First-principles data

## Fe3Ni2 (Immm), (001) surface, 19.7 Å film
LDA results
net magnetization: 1.7 μB per atom

## Ca2PI (R-3m), (11-20)-oriented surface, 17.2 Å thick
r2SCAN results
E_vac − E_VBM: 4.0 eV

## Nb2TaCN2 (Immm), (001)-oriented surface, 14.0 Å thick
PBEsol results
surface formation energy: 2.0 J/m²

## WTiSi4 (F222), neutral vacant Si site (Va_{Si}) (next to 5 Si, 3 Ti and 2 W), supercell size: 36 atoms, reference: pure elements
PET-MAD-S 1.6 (machine-learned potential) results
formation enthalpy: 1.3 eV

## FeNi2 (Pmmm)
MACE-MPA-0 (machine-learned potential) results
enthalpy of formation: 0.0 eV atom⁻¹

## rock-salt ZrN, neutral vacant Zr site (Va_{Zr}), calculated in a cell of 32 atoms
r2SCAN results
mean outward NN displacement Δr around the defect: 0.072 Å
largest atomic shift in the host crystal: 0.072 Å

## Nb2TaC3 (P-3m1)
r2SCAN results
a-axis length: 3.167 Å
c-axis lattice parameter: 7.751 Å

## Zr, (11-20) slab, with a thickness of about 8 Å
PBEsol results
WF: 3.2 eV

## Mg4AsBr5 (P-62m)
LDA results
C33: 90.74 GPa
C44: 13.38 GPa
highest phonon frequency at q = 0 for the cell used in the calculation: 327.9 cm^-1
Poisson's ratio from the Hill-averaged bulk and shear moduli: 0.390

## InGaN2 (P-4m2)
PBE results
D_calc: 6.388 g/cm³
mean nearest-neighbour distance: 2.040 Å
average distance from Ga to its 4 nearest neighbors: 1.998 Å
average distance from In to its 4 nearest neighbors: 2.164 Å

## NbTaLi2O6 (R3), neutral Li-on-Nb antisite (Li_{Nb}), supercell size: 40 atoms, reference: pure elements
PBE results
formation enthalpy: 12.7 eV

## Ti4VCN4 (Immm)
PBEsol results
enthalpy of formation: -1.6 eV atom⁻¹